According to MACE-MPA-0 (machine-learned potential), the (001) facet of CrPdAs (Pnma) (film thickness 11.3 Å) has a surface formation energy of 1.0 J/m^2.

According to HSE06, MnNb2Ge (Ama2) (remark: doubtful: a missing or small moment may come from starting with too little spin, or none) has a mean density of states in a window of roughly ±0.4 eV centred on E$_{F}$ of 0.403 states/eV per atom, a Hill shear modulus of 99.36 GPa, an isotropic Young's modulus in the Voigt–Reuss–Hill (VRH) scheme of 257.3 GPa, a maximum zone-centre phonon frequency ω$_{max}$ of the modelled cell of 339.4 cm⁻¹ and a mixing enthalpy with respect to Pm$\bar{3}$n Mn$_{3}$Ge and Pm$\bar{3}$n Nb$_{3}$Ge of 419.7 meV/atom.

At the r2SCAN level, GaAl$_{2}$PSb$_{2}$ (Imm2) shows a bulk modulus of 63 GPa.

At the LDA level, the (11-20) surface of SrMgPd2 (R-3m) (13.5 Å film) shows a vacuum work function of 3.3 eV.

At the PBEsol level, HfZrN2 (Pmmn) (remark: without LO-TO splitting) shows a highest optical phonon frequency at Γ of 537 cm⁻¹.

At the PBEsol level, Sc substituting for Al (6-fold site) in delta-Al3Ni2 (P-3m1) (1 in 18) shows an energy of substitution of 0.8 eV.

At the TASK level, titanium on the silicon site in L12 Ni$_{3}$Si (1 out of 8) shows a mean density of states in a window of roughly ±0.4 eV centred on E$_{F}$ of 0.603 states/eV per atom.

At the r2SCAN level, a neutral Ir-on-Sc antisite (14-fold site) in Sc3Ir2Cu (P4/mmm) (24-atom cell, from the pure elements) shows an E$_{form}$ of 1.8 eV.

At the HSE06 level, phosphorus on the arsenic site in Ag$_{2}$InAsTe$_{4}$ (I$\bar{4}$) (1 out of 4) shows a calculated max. energy gap near E$_{F}$ of 0.908 eV and a calculated ε(lowest unoccupied) − ε(highest occupied) of 0.908 eV.

At the HSE06 level, the (100) facet of Zr$_{2}$AuAg (I4/mmm) (film thickness 10.6 Å) (remark: doubtful: it includes the strain energy of another functional's geometry) shows a surface formation energy of 1.5 J/m^2.

At the r2SCAN level, iron on the manganese site in Mg$_{5}$MnS$_{6}$ (C2/m) (1 out of 4) shows an a of 6.361 angstrom, a lattice constant b of 11.03 angstrom, a unit-cell edge length c of 6.361 angstrom, an avg. dopant–NN distance (6 neighbors) of 2.566 angstrom and a ΔV$_{atom}$/V$_{atom}$ of -0.324 %.

At the r²SCAN+D3(BJ)-ATM level, Pd$_{2}$CuAl (I4/mmm) shows a calculated bandgap energy of 0.0 eV.

According to r2SCAN, a neutral vacant zinc site (site 3 of 3) in Mg$_{3}$CdZn$_{3}$O$_{7}$ (Cm) (cell size N$_{atoms}$ = 28) has an average nearest-neighbor outward relaxation at the defect site of 0.312 angstrom and a displacement d$_{max}$ of the most displaced host atom of 0.367 angstrom.

According to optB88-vdW, a neutral Au vacancy in BaPd2Au4 (I4/mmm) (28-atom cell) has a mean density of states in a window of roughly ±0.4 eV centred on E$_{F}$ of 0.395 states/eV per atom.

According to r²SCAN+D3(BJ)-ATM+SOC, the (11$\bar{2}$0) facet of TaW$_{4}$Mo (P$\bar{3}$m1) (film thickness 11.2 Å) has a surface formation energy of 3.7 J/m^2.

According to r2SCAN, the (100) surface of LaRhAgGa2 (P4/nmm) (8.6 Å film) has a calculated bandgap energy of 0.0 eV.

According to HSE06, LuCuO$_{2}$ (R$\bar{3}$m) has an a of 3.445 angstrom, a unit-cell edge length c of 17.13 angstrom, a calculated density of 7.652 g/cm³, an avg. NN distance r$_{NN}$ of 1.928 angstrom and a shortest interatomic distance of 1.824 angstrom.

According to LDA, indium on the aluminum site in MoCuAl$_{2}$ (P4/mmm) (dopant: In, 6.25%) (remark: doubtful) has a total spin magnetic moment of the cell of 0.001 Bohr magnetons.

At the PBEsol level, the (001) facet of roterbärite (CuPdBiSe$_{3}$) (film thickness 6.7 Å) shows an ionisation energy of 5.2 eV.

According to TM, a (010) film of MgCoGa2 (about 7 Å thick (on the ordered crystal's own axes), with Sn for the outermost Ga) has a mean density of states in a window of roughly ±0.2 eV centred on E$_{F}$ of 0.674 states/eV per atom.

At the BLYP level, the (110) facet of Hf$_{2}$AgCu (P4mm) (film thickness 14.1 Å) (remark: doubtful: it includes the strain energy of another functional's geometry) shows a surface formation energy of 1.2 J/m^2.

According to MACE-MPA-0 (machine-learned potential), ruthenium on the silicon site in fluorite-type NiSi$_{2}$ (1 out of 16) has an energy of substitution of 0.2 eV.

At the HSE06 level, aluminum on the tin site in orthorhombic Cd$_{2}$SnO$_{4}$ (1 out of 4) shows a calculated max. energy gap near E$_{F}$ of 1.554 eV, a calculated ε(lowest unoccupied) − ε(highest occupied) of 0.342 eV, a total spin magnetic moment of the cell of 1 Bohr magnetons and a largest local magnetic moment (spin contribution) of 0.253 Bohr magnetons.

According to HSE06, Sc$_{4}$BiSe$_{3}$ (Fmmm) has a mean density of states in a window of roughly ±0.4 eV centred on E$_{F}$ of 0.422 states/eV per atom.